We ran TASK on Mg2ZnP2 (P3m1) and found that its theoretical excess of the least direct gap over the band gap in TASK is 0.48 eV.

We ran Boltzmann equation in r²SCAN+U on SmMoO3 (Cmcm) (remark: without scattering by spins) and found that its ratio of the best direction's lattice thermal conductivity to the worst's at 300 K by the Boltzmann equation in r2SCAN+U is 1.39, its lattice thermal conductivity in its worst direction at 300 K by the Boltzmann equation in r2SCAN+U is 10.57 W/(m K) and its mean lattice thermal conductivity in r2SCAN+U at 300 K is 12.4 W/(m K).

We ran DFT-r2SCAN on a Zn3WN4(110) slab (Pmn21) and found that its surface energy is 1.03 J/m2.

We ran RPBE against the same structure relaxed again on BeO (Pnma) (compare: structure) and found that its energy in RPBE above the lower structure in its try's report is 41 meV per atom.